Relaxed structures from a DFT study of interstitial H in amorphous In-Si oxide (In:Si = 14:1)

They can include metastable forms and reference structures, such as a clean host or a free molecule. Learned potentials proposed many of the starting structures, and made any amorphous part.

A periodic cell (HIn56O92Si4, charge -1), relaxed in HSE06:
153
Lattice="12.5708 0 0 0 12.5708 0 0 0 12.5708" pbc="T T T"
O 10.511 0.476 0.076
O 11.197 7.838 0.136
In 8.598 5.06 0.253
O 12.212 10.413 0.329
O 1.229 0.32 0.357
O 10.965 5.234 0.424
In 5.17 3.365 0.831
O 7.671 1.074 1.047
In 2.69 6.426 0.958
O 3.382 2.118 1.237
Si 10.946 6.667 1.214
O 6.421 7.262 1.332
O 4.255 10.706 1.295
In 11.842 1.251 1.367
In 2.996 12.459 1.361
O 1.588 4.746 1.493
In 6.502 12.014 1.519
O 4.537 5.342 1.564
O 9.365 6.773 1.639
O 2.146 8.324 1.666
In 8.265 8.61 1.795
O 8.445 4.303 2.132
O 12.029 6.827 2.345
In 11.714 10.356 2.286
Si 5.537 6.363 2.378
O 6.937 10.131 2.443
O 10.321 2.241 2.579
O 6.058 2.729 2.573
In 8.201 2.304 2.693
O 9.922 9.542 2.708
O 0.584 2.178 2.756
In 2.312 3.412 2.903
In 4.892 9.532 2.889
O 11.751 12.301 3.014
O 4.54 7.421 3.122
Si 1.885 8.627 3.222
O 2.499 12.322 3.31
O 5.522 12.132 3.364
H 3.639 2.188 3.51
O 6.347 5.603 3.56
O 0.498 9.419 3.568
In 11.552 3.281 3.844
In 8.553 5.571 3.75
O 8.185 7.69 3.894
O 3.054 9.548 3.874
O 8.383 0.242 4.014
O 1.813 7.213 4.075
In 0.788 0.509 4.242
O 3.647 4.447 4.196
In 12.496 6.265 4.2
In 5.631 3.704 4.397
O 0.766 4.355 4.434
In 4.029 0.64 4.487
O 10.597 5.098 4.484
In 7.089 11.065 4.51
In 9.858 8.881 4.664
O 7.833 3.227 4.788
In 10.337 12.565 4.798
In 3.549 6.402 4.914
O 5.592 9.568 4.909
O 11.629 1.675 5.18
O 10.912 10.613 5.182
O 2.097 1.669 5.43
O 11.432 7.652 5.364
O 5.383 1.875 5.528
In 6.891 7.846 5.637
In 7.546 1.318 5.74
O 8.245 9.691 5.707
In 0.207 9.798 5.74
O 8.257 5.983 5.938
In 3.759 9.887 5.89
O 0.714 11.837 5.971
In 2.008 3.637 6.125
O 4.97 7.192 6.193
O 3.761 12 6.246
O 6.787 12.051 6.289
In 10.352 6.101 6.514
O 2.029 9.01 6.472
O 9.478 0.959 6.608
O 5.749 4.372 6.566
O 2.882 5.409 6.633
In 7.843 4.128 6.924
In 11.062 2.265 7.17
In 1.985 0.455 7.259
O 0.23 3.675 7.318
O 9.969 4.136 7.378
In 5.111 2.483 7.552
O 9.715 7.845 7.63
O 7.269 2.167 7.69
O 2.947 2.433 7.739
O 6.994 8.311 7.702
In 5.398 11.766 7.749
In 4.602 5.781 7.8
O 12.333 9.608 7.809
In 8.573 9.83 7.836
O 12.086 6.123 7.861
O 4.28 10.016 8.036
O 12.516 1.02 8.092
O 9.878 11.39 8.233
In 11.94 11.565 8.358
Si 0.221 4.802 8.488
In 2.004 9.323 8.537
In 8.6 0.481 8.775
O 3.485 7.488 8.829
O 1.736 11.46 8.755
O 4.801 0.79 8.875
In 11.466 7.961 8.853
O 7.111 11.299 8.917
O 7.878 4.724 9.037
O 1.735 5.042 9.035
In 5.333 8.515 8.974
O 4.804 4.024 9.108
In 8.097 6.916 9.086
O 10.195 2.02 9.322
O 5.99 6.588 9.555
In 2.903 3.282 9.672
In 9.863 4.232 9.684
O 0.877 7.996 9.739
O 12.008 4.144 9.8
O 8.399 8.933 9.824
O 10.091 6.455 9.91
In 12.133 1.785 10.192
O 1.733 1.605 10.336
O 7.271 1.606 10.391
In 6.558 3.634 10.368
In 2.384 6.589 10.353
O 12.142 12.198 10.416
O 11.184 9.35 10.531
O 8.955 12.063 10.795
In 5.368 0.676 10.867
In 7.499 10.486 10.936
In 1.65 11.985 10.854
O 5.654 9.14 10.979
O 2.168 9.904 11.203
In 9.619 8.097 11.374
O 4.857 2.581 11.461
O 9.01 3.495 11.497
O 2.279 4.176 11.472
O 8.038 6.718 11.619
In 10.701 11.204 11.622
In 5.93 6.779 11.749
O 3.606 12.258 11.675
In 0.372 8.746 11.778
In 8.8 1.371 11.874
O 3.86 6.978 11.861
In 4.134 10.181 11.882
O 1.101 6.685 12.046
O 6.176 11.691 12.049
O 12.425 2.647 12.231
O 6.442 4.666 12.198
In 1.972 2.268 12.337
In 0.28 4.729 12.294
O 8.706 9.649 12.538

A periodic cell (HIn56O92Si4, charge -1), relaxed in r2SCAN:
153
Lattice="12.5708 0 0 0 12.5708 0 0 0 12.5708" pbc="T T T"
O 11.11 7.801 0.052
In 8.582 5.088 0.227
O 12.152 10.437 0.317
O 1.393 0.323 0.373
O 10.993 5.236 0.667
In 4.931 3.56 0.756
O 4.771 0.83 1.145
O 7.782 1.033 1.131
In 2.634 6.697 1.062
O 4.337 10.397 1.186
Si 10.885 6.756 1.257
O 6.432 7.349 1.34
In 3.096 12.092 1.256
In 11.713 1.362 1.362
O 4.476 5.542 1.485
In 6.44 12.033 1.474
O 9.278 6.808 1.615
O 2.091 8.612 1.704
O 1.403 5.171 1.761
In 8.291 8.704 1.776
H 5.028 1.449 1.888
O 8.283 4.31 2.078
In 11.748 10.364 2.299
Si 5.513 6.467 2.368
O 11.846 7.239 2.42
O 6.997 10.183 2.449
O 5.795 2.75 2.513
O 10.226 2.229 2.688
O 0.455 2.301 2.694
In 8.119 2.318 2.702
O 9.905 9.657 2.731
In 2.213 3.535 2.831
O 11.761 12.361 2.939
In 4.959 9.607 2.969
O 4.507 7.495 3.139
O 2.562 12.395 3.196
Si 1.913 8.802 3.291
O 6.299 5.657 3.54
O 5.47 11.937 3.459
In 8.526 5.643 3.654
O 0.538 9.588 3.669
In 11.498 3.329 3.886
O 8.201 7.742 3.879
O 8.354 0.24 4.02
O 1.829 7.327 4.035
O 3.105 9.666 3.974
In 0.855 0.631 4.104
O 3.632 4.479 4.1
In 12.525 6.331 4.084
In 5.584 3.743 4.396
O 0.723 4.428 4.439
O 10.547 5.158 4.363
In 4.034 0.478 4.538
In 7.158 11.036 4.535
In 10.36 0.055 4.715
O 2.401 2.013 4.745
O 7.742 3.2 4.734
In 9.936 8.906 4.67
In 3.526 6.433 4.883
O 5.667 9.511 4.982
O 11.711 1.684 5.183
O 10.972 10.688 5.187
O 11.449 7.627 5.369
O 5.321 1.859 5.458
In 6.898 7.796 5.62
In 7.499 1.287 5.728
O 8.307 9.682 5.718
In 0.289 9.972 5.797
O 0.912 12.004 5.84
O 8.216 5.952 5.872
In 2.017 3.624 6.034
In 3.841 9.788 6.005
O 4.911 7.22 6.234
O 6.726 12.039 6.306
In 10.357 6.056 6.423
O 3.74 11.976 6.352
O 2.038 9.024 6.546
O 9.467 0.975 6.565
O 5.7 4.334 6.57
O 2.838 5.417 6.573
In 7.829 4.091 6.855
In 11.103 2.2 7.194
O 0.239 3.586 7.229
O 9.957 4.084 7.281
In 1.972 0.377 7.398
In 5.049 2.414 7.546
O 2.854 2.333 7.623
O 9.681 7.784 7.586
O 7.231 2.124 7.714
O 6.977 8.257 7.683
In 4.502 5.744 7.808
O 12.069 6.023 7.798
O 12.328 9.586 7.81
In 8.563 9.806 7.813
In 5.375 11.776 7.846
O 4.28 9.987 8.133
O 12.495 0.929 8.156
O 9.886 11.351 8.184
Si 0.23 4.705 8.414
In 11.902 11.478 8.546
In 1.965 9.238 8.645
In 8.65 0.442 8.663
In 11.446 7.879 8.779
O 1.675 11.4 8.799
O 7.904 4.742 8.927
O 1.752 4.925 8.948
O 3.444 7.411 8.938
O 7.152 11.296 8.86
O 4.708 0.802 8.96
In 8.091 6.898 9.023
In 5.33 8.434 8.97
O 4.718 3.957 9.1
O 10.148 2.002 9.309
In 9.885 4.228 9.611
O 5.963 6.481 9.574
O 12 4.048 9.716
O 0.775 7.806 9.698
In 2.842 3.208 9.758
O 8.348 8.928 9.787
O 10.081 6.435 9.895
In 6.547 3.824 10.248
In 12.052 1.772 10.371
In 2.291 6.451 10.426
O 11.14 9.401 10.444
O 1.66 1.631 10.455
O 12.127 12.172 10.526
O 6.929 1.831 10.652
O 8.912 12.178 10.711
In 7.46 10.532 10.884
In 1.651 11.981 10.891
O 5.73 9.079 10.956
O 2.009 9.775 11.028
In 5.162 0.696 11.059
In 9.575 8.127 11.299
O 8.989 3.571 11.438
O 2.256 4.463 11.503
O 4.153 2.505 11.582
O 8.004 6.723 11.596
O 3.622 11.863 11.571
In 0.25 8.753 11.706
In 10.583 11.236 11.682
In 8.643 1.432 11.839
In 5.901 6.888 11.77
In 3.936 9.671 11.859
O 3.817 7.389 11.962
O 6.316 11.79 11.996
O 6.267 4.699 12.121
O 1.069 6.818 12.147
O 12.517 2.732 12.338
O 10.547 0.706 12.424
In 0.328 4.809 12.498
O 8.798 9.768 12.478
In 2.127 2.314 12.567

A periodic cell (HIn56O92Si4, charge -1), relaxed in HSE06:
153
Lattice="12.5708 0 0 0 12.5708 0 0 0 12.5708" pbc="T T T"
In 2.129 2.299 0.008
O 11.114 7.809 0.056
In 8.611 5.089 0.22
O 1.474 0.295 0.341
O 12.125 10.425 0.336
O 10.999 5.249 0.63
In 4.906 3.591 0.743
In 2.638 6.7 1.026
O 4.81 0.807 1.138
O 7.822 1.03 1.165
O 4.312 10.372 1.182
Si 10.899 6.756 1.252
O 6.436 7.364 1.343
In 3.138 12.091 1.265
In 11.646 1.419 1.386
O 4.482 5.572 1.468
In 6.478 12.039 1.489
O 9.301 6.821 1.632
O 1.439 5.164 1.726
O 2.092 8.572 1.733
In 8.305 8.712 1.783
H 5.052 1.461 1.851
O 8.295 4.341 2.072
In 11.749 10.389 2.319
Si 5.521 6.476 2.365
O 11.881 7.185 2.41
O 5.793 2.772 2.475
O 7 10.183 2.456
O 0.426 2.317 2.697
O 10.205 2.277 2.703
In 8.104 2.364 2.693
O 9.929 9.63 2.741
In 2.205 3.538 2.823
O 11.75 12.384 2.94
In 4.961 9.607 2.966
O 4.529 7.499 3.153
O 2.571 12.435 3.186
Si 1.913 8.786 3.31
O 6.308 5.645 3.519
O 5.463 11.924 3.459
In 8.53 5.668 3.648
O 0.54 9.586 3.673
In 11.49 3.338 3.916
O 8.195 7.749 3.9
O 3.106 9.668 3.968
O 8.362 0.202 4.061
In 0.852 0.656 4.08
O 3.648 4.487 4.052
In 12.511 6.343 4.114
O 1.823 7.333 4.088
In 5.579 3.734 4.378
O 0.709 4.443 4.435
O 10.529 5.15 4.379
In 4.03 0.477 4.542
In 7.14 11.028 4.553
In 10.354 0.049 4.738
O 2.382 2.039 4.732
O 7.717 3.164 4.723
In 9.926 8.917 4.684
In 3.537 6.413 4.865
O 5.655 9.503 4.988
O 11.678 1.685 5.188
O 10.982 10.691 5.176
O 5.301 1.862 5.442
O 11.397 7.605 5.368
In 6.893 7.792 5.632
In 7.493 1.275 5.734
O 8.305 9.687 5.736
In 0.301 10.022 5.796
O 0.928 12.035 5.809
O 8.206 5.933 5.872
In 1.991 3.614 6.038
In 3.837 9.838 5.993
O 4.932 7.163 6.216
O 6.683 12.048 6.298
In 10.325 6.044 6.433
O 3.734 11.994 6.359
O 2.851 5.383 6.544
O 2.042 9.084 6.548
O 9.458 0.955 6.593
O 5.694 4.311 6.566
In 7.811 4.083 6.862
In 11.089 2.187 7.208
O 0.215 3.578 7.218
O 9.935 4.07 7.291
In 1.953 0.375 7.396
In 5.039 2.405 7.532
O 2.844 2.315 7.621
O 9.68 7.778 7.604
O 7.218 2.127 7.696
O 6.98 8.239 7.693
In 4.496 5.726 7.782
O 12.04 6.011 7.8
O 12.327 9.597 7.799
In 8.566 9.781 7.829
In 5.385 11.773 7.865
O 12.48 0.9 8.146
O 4.313 9.978 8.108
O 9.899 11.315 8.195
Si 0.202 4.692 8.406
In 1.955 9.248 8.632
In 11.901 11.463 8.582
In 8.686 0.408 8.661
In 11.445 7.879 8.775
O 1.682 11.401 8.8
O 7.892 4.732 8.941
O 1.723 4.917 8.93
O 3.451 7.388 8.919
O 7.178 11.302 8.856
O 4.751 0.808 8.961
In 8.089 6.892 9.046
In 5.325 8.417 8.968
O 4.698 3.956 9.085
O 10.157 1.982 9.313
In 9.868 4.214 9.616
O 5.976 6.488 9.594
O 11.975 4.028 9.698
O 0.782 7.823 9.673
In 2.827 3.216 9.761
O 8.347 8.923 9.801
O 10.066 6.431 9.897
In 6.51 3.836 10.243
O 1.652 1.641 10.449
In 12.056 1.767 10.379
In 2.276 6.452 10.398
O 11.147 9.393 10.447
O 12.145 12.173 10.542
O 6.916 1.868 10.701
O 8.928 12.179 10.719
O 5.724 9.094 10.935
In 7.466 10.533 10.887
In 1.685 11.988 10.887
O 2.002 9.782 11.041
In 5.174 0.702 11.072
In 9.58 8.128 11.306
O 9.023 3.56 11.458
O 2.249 4.486 11.467
O 3.666 11.841 11.525
O 4.143 2.502 11.586
O 8.014 6.726 11.628
In 0.247 8.761 11.705
In 10.595 11.246 11.696
In 8.633 1.428 11.848
In 5.91 6.892 11.777
In 3.938 9.669 11.845
O 3.826 7.399 11.946
O 6.362 11.811 12.011
O 6.247 4.708 12.104
O 1.07 6.826 12.119
O 12.527 2.728 12.345
O 10.542 0.71 12.438
In 0.346 4.808 12.504
O 8.801 9.762 12.479

A periodic cell (HIn56O92Si4, charge -1), relaxed in r2SCAN:
153
Lattice="12.5708 0 0 0 12.5708 0 0 0 12.5708" pbc="T T T"
In 8.541 5.015 0.248
O 1.424 0.398 0.32
O 10.87 5.308 0.321
O 11.157 7.927 0.282
O 12.192 10.505 0.295
O 4.829 0.976 0.871
In 4.992 3.225 0.877
In 2.67 6.594 0.948
O 7.913 1.035 1.173
Si 10.903 6.659 1.246
O 4.221 10.414 1.187
In 3.19 12.258 1.181
O 6.423 7.329 1.334
In 11.709 1.401 1.378
O 4.479 5.476 1.466
In 6.399 12.211 1.505
O 1.41 5.034 1.609
O 9.347 6.801 1.738
O 2.037 8.46 1.652
In 8.289 8.709 1.808
H 0.642 5.542 1.988
O 8.473 4.309 2.148
Si 5.497 6.427 2.348
In 11.742 10.408 2.261
O 12.034 6.561 2.366
O 6.984 10.216 2.442
O 6.005 2.772 2.649
O 0.457 2.33 2.713
O 9.964 9.583 2.731
O 10.258 2.179 2.798
In 8.148 2.338 2.771
In 2.315 3.41 2.827
In 4.944 9.612 2.92
O 11.774 12.381 2.918
O 4.499 7.477 3.11
O 2.604 12.501 3.127
Si 1.884 8.727 3.231
O 5.449 11.974 3.43
O 6.327 5.661 3.521
O 0.471 9.467 3.596
In 8.547 5.685 3.695
In 11.523 3.366 3.934
O 8.178 7.784 3.918
O 3.051 9.642 3.893
O 1.808 7.277 4.028
O 8.339 0.251 4.051
In 0.871 0.631 4.08
O 3.668 4.46 4.08
In 5.638 3.774 4.449
In 12.49 6.38 4.352
In 4.055 0.543 4.509
O 0.736 4.464 4.454
O 10.549 5.176 4.516
In 7.109 11.058 4.535
In 10.363 0.135 4.696
In 9.87 8.996 4.712
O 2.391 2.034 4.758
O 7.809 3.221 4.848
In 3.539 6.416 4.842
O 5.612 9.53 4.956
O 11.752 1.71 5.216
O 10.955 10.753 5.177
O 11.394 7.743 5.429
O 5.334 1.876 5.491
In 6.868 7.824 5.647
In 0.253 9.94 5.743
In 7.504 1.292 5.769
O 8.242 9.712 5.77
O 0.962 11.945 5.756
O 8.181 5.974 5.913
In 3.781 9.852 5.945
In 1.979 3.63 6.058
O 4.921 7.182 6.204
O 3.743 12.009 6.318
O 6.702 12.048 6.325
O 2.82 5.425 6.535
In 10.277 6.091 6.506
O 2.012 9.017 6.496
O 9.482 0.983 6.595
O 5.709 4.33 6.599
In 7.829 4.096 6.915
In 11.109 2.208 7.231
In 1.961 0.359 7.347
O 0.208 3.61 7.315
O 9.951 4.11 7.385
O 2.836 2.328 7.61
In 5.047 2.4 7.567
O 9.65 7.808 7.642
O 6.956 8.236 7.732
O 7.244 2.106 7.768
In 4.484 5.743 7.776
O 12.077 6.085 7.753
O 12.31 9.59 7.781
In 8.516 9.796 7.875
In 5.352 11.772 7.87
O 12.509 0.876 8.057
O 4.266 9.973 8.086
O 9.856 11.333 8.225
Si 0.225 4.792 8.435
In 11.89 11.49 8.458
In 1.959 9.249 8.601
In 8.624 0.43 8.68
In 11.434 7.915 8.802
O 1.693 11.391 8.761
O 1.767 4.972 8.913
O 3.453 7.413 8.871
O 7.127 11.272 8.898
O 4.707 0.809 8.978
O 7.867 4.734 8.999
In 5.308 8.439 8.998
O 4.683 3.979 9.072
In 8.064 6.897 9.113
O 10.218 2.012 9.332
O 5.947 6.478 9.645
In 2.803 3.18 9.708
In 9.859 4.224 9.652
O 0.79 7.816 9.663
O 12.014 4.276 9.827
O 10.085 6.447 9.931
O 8.368 8.91 9.863
In 6.449 3.808 10.286
O 1.548 1.645 10.415
In 2.322 6.485 10.375
In 11.951 1.642 10.539
O 11.149 9.323 10.504
O 12.122 12.077 10.467
O 6.91 1.826 10.686
O 8.916 12.174 10.731
In 7.454 10.503 10.939
In 1.652 11.987 10.85
O 5.717 9.061 10.982
O 2.007 9.759 11.019
In 5.142 0.703 11.136
O 2.165 4.449 11.438
In 9.619 8.074 11.392
O 4.083 2.565 11.468
O 9.041 3.51 11.47
O 3.62 11.829 11.478
O 8.019 6.692 11.66
In 0.282 8.758 11.745
In 10.583 11.198 11.658
In 8.638 1.42 11.848
In 5.899 6.822 11.809
O 3.807 7.337 11.891
In 3.93 9.696 11.853
In 0.112 4.822 11.965
O 6.337 11.764 12.047
O 1.031 6.778 12.087
O 6.293 4.585 12.218
O 10.642 0.753 12.333
O 12.48 2.77 12.354
In 2.095 2.415 12.512
O 8.839 9.751 12.509

A periodic cell (HIn56O92Si4, charge -1), relaxed in HSE06:
153
Lattice="12.5708 0 0 0 12.5708 0 0 0 12.5708" pbc="T T T"
In 8.56 4.998 0.233
O 1.506 0.378 0.273
O 10.879 5.302 0.341
O 11.159 7.903 0.255
O 12.145 10.482 0.323
O 4.857 0.976 0.853
In 4.981 3.229 0.865
In 2.68 6.598 0.924
O 7.939 1.044 1.202
Si 10.909 6.662 1.249
O 4.218 10.409 1.177
In 3.232 12.264 1.177
O 6.42 7.35 1.344
In 11.629 1.466 1.415
O 4.491 5.502 1.444
In 6.422 12.225 1.509
O 1.431 5.058 1.621
O 2.047 8.432 1.673
O 9.37 6.829 1.767
In 8.304 8.726 1.813
H 0.661 5.565 1.985
O 8.437 4.349 2.138
Si 5.498 6.436 2.35
In 11.731 10.438 2.292
O 12.045 6.569 2.361
O 6.984 10.218 2.444
O 6.001 2.795 2.631
O 0.435 2.348 2.722
O 10.233 2.273 2.783
In 8.132 2.385 2.769
In 2.314 3.406 2.815
O 9.963 9.596 2.753
In 4.949 9.606 2.907
O 11.748 12.414 2.925
O 4.501 7.481 3.113
O 2.622 12.555 3.106
Si 1.89 8.727 3.242
O 5.459 11.984 3.422
O 6.324 5.665 3.519
O 0.482 9.485 3.593
In 8.548 5.716 3.683
O 8.172 7.794 3.936
O 3.06 9.65 3.885
In 0.872 0.655 4.049
In 11.512 3.379 3.964
O 3.681 4.468 4.027
O 8.364 0.225 4.093
O 1.798 7.3 4.073
In 12.476 6.388 4.343
In 5.63 3.77 4.44
In 4.053 0.537 4.513
O 0.705 4.478 4.487
O 10.529 5.178 4.514
In 7.102 11.051 4.539
In 9.865 8.996 4.724
In 10.362 0.11 4.752
O 2.372 2.055 4.752
O 7.787 3.187 4.848
In 3.531 6.393 4.818
O 5.611 9.522 4.946
O 11.706 1.712 5.218
O 10.971 10.742 5.177
O 11.358 7.716 5.419
O 5.315 1.877 5.481
In 6.859 7.812 5.649
In 0.276 9.976 5.737
O 0.998 11.955 5.694
In 7.496 1.279 5.776
O 8.242 9.714 5.781
O 8.179 5.957 5.912
In 3.794 9.867 5.933
In 1.938 3.609 6.075
O 4.924 7.137 6.174
O 3.743 12.006 6.317
O 6.67 12.049 6.31
O 2.822 5.383 6.5
In 10.262 6.081 6.506
O 2.025 9.062 6.495
O 9.472 0.962 6.639
O 5.707 4.311 6.595
In 7.821 4.084 6.914
In 1.948 0.337 7.324
In 11.111 2.186 7.254
O 0.191 3.594 7.351
O 9.939 4.097 7.39
O 2.825 2.301 7.612
In 5.04 2.39 7.557
In 4.46 5.719 7.737
O 9.659 7.801 7.652
O 6.955 8.205 7.734
O 7.237 2.104 7.753
O 12.057 6.076 7.76
O 12.32 9.594 7.768
In 8.518 9.764 7.882
In 5.361 11.757 7.877
O 12.503 0.802 7.976
O 4.301 9.949 8.066
O 9.864 11.287 8.236
Si 0.204 4.792 8.453
In 11.885 11.466 8.493
In 1.956 9.26 8.582
In 8.654 0.391 8.666
In 11.442 7.913 8.796
O 1.714 11.385 8.763
O 1.751 4.973 8.909
O 3.479 7.369 8.858
O 7.151 11.271 8.887
O 4.752 0.804 8.964
O 7.863 4.72 9.004
In 5.313 8.41 9.007
O 4.659 3.981 9.055
In 8.067 6.885 9.121
O 10.265 2.003 9.34
In 9.852 4.21 9.649
O 0.813 7.836 9.638
In 2.78 3.175 9.705
O 5.984 6.482 9.695
O 11.997 4.311 9.849
O 10.06 6.444 9.929
O 8.354 8.901 9.87
In 6.413 3.833 10.27
O 1.506 1.656 10.402
In 2.319 6.486 10.359
O 11.155 9.309 10.501
O 12.134 12.072 10.483
In 11.928 1.624 10.617
O 6.89 1.873 10.727
O 8.934 12.188 10.726
In 1.688 12.002 10.837
In 7.455 10.505 10.934
O 5.705 9.088 10.966
In 5.154 0.709 11.132
O 1.993 9.775 11.055
O 2.144 4.445 11.424
In 9.617 8.072 11.387
O 3.667 11.811 11.426
O 4.054 2.548 11.454
O 9.085 3.49 11.483
O 8.034 6.693 11.715
In 0.277 8.765 11.748
In 10.586 11.196 11.667
In 5.91 6.814 11.833
In 3.926 9.698 11.844
In 8.612 1.413 11.855
O 3.814 7.336 11.874
In 0.113 4.823 11.97
O 6.398 11.802 12.049
O 1.037 6.782 12.063
O 6.283 4.579 12.203
O 10.637 0.758 12.351
O 12.485 2.77 12.386
In 2.095 2.41 12.513
O 8.847 9.752 12.5

A periodic cell (In56O92Si4), relaxed in r2SCAN:
152
Lattice="12.5708 0 0 0 12.5708 0 0 0 12.5708" pbc="T T T"
In 8.549 4.981 0.226
O 10.798 5.353 0.155
O 1.399 0.414 0.324
O 11.245 7.922 0.35
O 12.247 10.508 0.284
O 4.851 0.999 0.84
In 5.008 3.226 0.856
In 2.779 6.657 0.962
O 7.936 1.017 1.172
Si 10.992 6.583 1.228
O 4.22 10.456 1.193
In 3.196 12.305 1.166
In 11.749 1.38 1.372
O 2.958 3.37 1.353
O 6.491 7.393 1.352
O 4.514 5.626 1.486
In 6.407 12.212 1.481
O 2.092 8.498 1.624
O 9.492 6.812 1.843
In 8.337 8.722 1.83
O 8.481 4.328 2.134
O 12.209 6.209 2.196
In 11.76 10.402 2.237
Si 5.557 6.525 2.389
O 7.015 10.244 2.438
O 6.029 2.794 2.634
O 10.287 2.226 2.702
O 0.488 2.334 2.723
In 8.173 2.345 2.748
O 9.967 9.663 2.77
In 4.966 9.692 2.941
O 11.794 12.369 2.932
O 2.649 0.107 3.108
In 2.24 3.395 3.231
O 4.581 7.566 3.181
Si 1.923 8.739 3.21
O 5.466 11.98 3.421
O 6.378 5.703 3.525
O 0.474 9.411 3.563
In 8.598 5.718 3.672
In 11.518 3.358 3.908
O 1.871 7.246 3.938
O 8.202 7.818 3.92
O 3.045 9.687 3.896
O 8.385 0.263 4.05
In 0.871 0.599 4.112
O 3.754 4.527 4.095
In 12.513 6.376 4.197
In 5.701 3.804 4.434
In 4.106 0.542 4.535
O 0.784 4.459 4.486
O 10.605 5.18 4.491
In 7.151 11.072 4.526
In 10.383 0.07 4.73
In 9.898 8.997 4.731
O 7.856 3.221 4.831
O 2.363 2.029 4.913
In 3.579 6.46 4.882
O 5.636 9.568 4.979
O 11.737 1.693 5.187
O 11.005 10.72 5.258
O 11.46 7.726 5.352
O 5.355 1.907 5.481
In 6.899 7.849 5.646
In 0.298 9.85 5.744
O 1.03 11.859 5.726
In 7.541 1.309 5.763
O 8.27 9.732 5.778
O 8.239 5.988 5.887
In 3.802 9.845 5.966
In 1.988 3.65 6.226
O 4.961 7.212 6.24
O 3.774 12.006 6.323
O 6.715 12.077 6.302
In 10.337 6.097 6.477
O 2.061 8.94 6.499
O 9.502 0.938 6.61
O 5.756 4.345 6.594
O 2.876 5.441 6.557
In 7.866 4.116 6.894
In 11.121 2.18 7.218
In 1.995 0.315 7.332
O 0.18 3.606 7.325
O 9.978 4.106 7.368
In 5.101 2.4 7.568
O 9.705 7.813 7.616
O 2.873 2.295 7.65
O 12.106 6.104 7.744
O 6.996 8.231 7.741
O 7.287 2.119 7.762
In 4.551 5.747 7.792
O 12.385 9.512 7.813
In 8.565 9.771 7.882
In 5.4 11.759 7.863
O 12.539 0.822 7.961
O 4.3 9.974 8.094
O 9.908 11.293 8.251
Si 0.223 4.803 8.429
In 11.942 11.448 8.41
In 1.97 9.174 8.627
In 8.663 0.392 8.664
O 1.714 11.341 8.747
In 11.448 7.887 8.845
O 1.775 4.943 8.871
O 3.458 7.41 8.893
O 7.177 11.255 8.882
O 4.751 0.796 8.96
O 7.874 4.744 8.985
In 5.33 8.437 8.998
O 4.708 3.98 9.065
In 8.093 6.901 9.109
O 10.242 1.994 9.309
In 9.845 4.2 9.619
In 2.819 3.144 9.675
O 5.971 6.485 9.65
O 11.991 4.295 9.802
O 0.794 7.719 9.784
O 10.091 6.434 9.927
O 8.422 8.893 9.883
O 1.485 1.611 10.35
In 6.47 3.809 10.282
In 2.373 6.423 10.402
O 12.124 12.037 10.429
O 11.194 9.272 10.546
In 11.908 1.589 10.564
O 6.9 1.83 10.711
O 8.936 12.163 10.731
In 1.638 11.948 10.83
In 7.49 10.489 10.94
O 5.752 9.065 10.981
O 2.039 9.729 11.016
In 5.142 0.703 11.118
O 4.027 2.526 11.41
O 9.021 3.482 11.433
O 2.091 4.431 11.364
In 9.666 8.04 11.432
O 3.598 11.851 11.481
In 10.61 11.158 11.641
O 8.048 6.689 11.703
In 8.641 1.397 11.844
In 0.032 4.823 11.831
In 5.933 6.843 11.823
In 0.344 8.715 11.797
In 3.977 9.74 11.845
O 3.842 7.353 11.856
O 6.325 11.738 12.024
O 6.269 4.597 12.211
O 10.674 0.734 12.316
O 1.113 6.67 12.254
In 2.023 2.384 12.37
O 12.45 2.8 12.351
O 8.894 9.741 12.518
